First-principles data

PBEsol+D3 run on CaO4SnSr (Pmc2_1) (remark: doubtful) finished: hole conductivity effective mass (directional harmonic mean) = 1.787 m_e
LAK run on KScGeBr3Cl3 (P1) (remark: doubtful) finished: hole conductivity effective mass (directional harmonic mean) = 2.596 m_e
DFT (PBEsol) run on As2Mg (Pna2_1) finished: hole conductivity effective mass (directional harmonic mean) = 0.799 m_e, G_Hill = 16.34 GPa, VRH-averaged elastic modulus E = 43.74 GPa, ν_H = 0.338, longitudinal wave velocity of the polycrystalline aggregate = 4.307 km/s
r2SCAN meta-GGA run on InB3AsPSb2 (P1) (remark: doubtful: the gap is so narrow that the bands may be inverted) finished: hole conductivity effective mass (directional harmonic mean) = 0.191 m_e
r2SCAN meta-GGA run on Al4As2NP (P3m1) (remark: doubtful: the gap is so narrow that the bands may be inverted) finished: hole conductivity effective mass (directional harmonic mean) = 0.351 m_e
DFT (PBEsol) run on SrAcAlO4 (I4mm) (remark: doubtful) finished: hole conductivity effective mass (directional harmonic mean) = 1.520 m_e
DFT (PBEsol) run on Al2Te6Zn3 (R3) finished: hole conductivity effective mass (directional harmonic mean) = 0.597 m_e, G_Hill = 20.20 GPa, VRH-averaged elastic modulus E = 51.04 GPa, stiffness matrix element C11 = 61.72 GPa, stiffness matrix element C12 = 23.91 GPa
DFT (PBEsol) run on Be2MgS3SeZn (Cm) finished: hole conductivity effective mass (directional harmonic mean) = 0.468 m_e, G_Hill = 35.60 GPa, VRH-averaged elastic modulus E = 92.38 GPa, largest normal-mode wavenumber at the simulation cell's Brillouin-zone center = 546.8 1/cm, formation energy referenced to the P-42m phases of MgBe2ZnSe4 and MgBe2ZnS4 = 7.737 meV/atom, ν_H = 0.297
GAM run on SrY2Te4 (P2/m) finished: hole conductivity effective mass (directional harmonic mean) = 0.390 m_e, G_Hill = 17.37 GPa, VRH-averaged elastic modulus E = 42.95 GPa, ν_H = 0.237, longitudinal wave velocity of the polycrystalline aggregate = 3.267 km/s, polycrystalline transverse sound velocity = 1.919 km/s
DFT (PBEsol) run on Sc2Se3 (scandium(III) selenide) (P2_1/m) finished: hole conductivity effective mass (directional harmonic mean) = 0.350 m_e, G_Hill = 25.09 GPa, VRH-averaged elastic modulus E = 62.97 GPa, ν_H = 0.255, longitudinal wave velocity of the polycrystalline aggregate = 4.079 km/s
DFT (PBEsol) run on AlGa2InSe6 (Cm) finished: hole conductivity effective mass (directional harmonic mean) = 0.809 m_e, G_Hill = 25.12 GPa, VRH-averaged elastic modulus E = 65.59 GPa, ν_H = 0.305, longitudinal wave velocity of the polycrystalline aggregate = 4.079 km/s
r2SCAN meta-GGA run on Mg2S4Zr (C2/m) finished: hole conductivity effective mass (directional harmonic mean) = 0.483 m_e, largest normal-mode wavenumber at the simulation cell's Brillouin-zone center = 384.9 1/cm
r2SCAN meta-GGA run on Mg3O2Se (Cc) finished: hole conductivity effective mass (directional harmonic mean) = 2.541 m_e, largest normal-mode wavenumber at the simulation cell's Brillouin-zone center = 542.8 1/cm
r2SCAN+rVV10 run on MgSiO3 (magnesium metasilicate) (Pmma) finished: hole conductivity effective mass (directional harmonic mean) = 1.969 m_e
WC run on ISbSr2 (R-3m) finished: hole conductivity effective mass (directional harmonic mean) = 0.472 m_e
r2SCAN+rVV10+SOC run on MgSnF6 (Fm-3m) (remark: doubtful) finished: hole conductivity effective mass (directional harmonic mean) = 2.829 m_e
mTASK run on TaIrSi (F-43m) finished: hole conductivity effective mass (directional harmonic mean) = 0.645 m_e
DFT (PBEsol) run on CsH6RuY (F-43m) finished: hole conductivity effective mass (directional harmonic mean) = 3.178 m_e
mBEEF run on YInSe3 (P3m1) finished: hole conductivity effective mass (directional harmonic mean) = 0.719 m_e
LDA+U run on Na2Ge2O5 (sodium digermanate) (C2/m) (remark: doubtful) finished: hole conductivity effective mass (directional harmonic mean) = 2.540 m_e
r2SCAN+SOC run on F6GaRh (R-3) (remark: doubtful) finished: hole conductivity effective mass (directional harmonic mean) = 7.890 m_e
BEEF-vdW run on Mg2PbSe4Zn (Pm) finished: hole conductivity effective mass (directional harmonic mean) = 0.676 m_e
HSE06 hybrid DFT run on Al2As4Ga5Sb3 (R3m) (remark: doubtful: the gap is so narrow that the bands may be inverted) finished: hole conductivity effective mass (directional harmonic mean) = 0.146 m_e
r2SCAN meta-GGA run on K4Na3AgO4 (I-42m) (remark: doubtful) finished: hole conductivity effective mass (directional harmonic mean) = 2.996 m_e
SOGGA11 run on SSe4Sr6Te (C2/m) finished: hole conductivity effective mass (directional harmonic mean) = 0.452 m_e
DFT (PBEsol) run on As4BeMgSn2 (I-4) finished: hole conductivity effective mass (directional harmonic mean) = 0.122 m_e, G_Hill = 29.34 GPa, VRH-averaged elastic modulus E = 75.39 GPa, stiffness matrix element C11 = 81.35 GPa, stiffness matrix element C12 = 46.26 GPa
DFT (PBEsol) run on CsHg2InSe4 (I222) (remark: doubtful) finished: hole conductivity effective mass (directional harmonic mean) = 1.184 m_e
r2SCAN-L run on HfLu2MgO6 (R-3) (remark: doubtful) finished: hole conductivity effective mass (directional harmonic mean) = 3.255 m_e
DFT (PBEsol) run on Al3AsPSb (Imm2) finished: hole conductivity effective mass (directional harmonic mean) = 0.239 m_e, G_Hill = 36.79 GPa, VRH-averaged elastic modulus E = 93.75 GPa, ν_H = 0.274, theoretical Vickers hardness (H_v, empirical model) = 5.555 GPa
vdW-DF2 run on Cl6FH2La3 (Cm) (remark: doubtful) finished: hole conductivity effective mass (directional harmonic mean) = 5.100 m_e
r2SCAN+D3(BJ)-ATM run on KLuO2 (P6_3/mmc) finished: hole conductivity effective mass (directional harmonic mean) = 1.313 m_e
r2SCAN meta-GGA run on KNa2ZnH5 (Immm) finished: hole conductivity effective mass (directional harmonic mean) = 0.519 m_e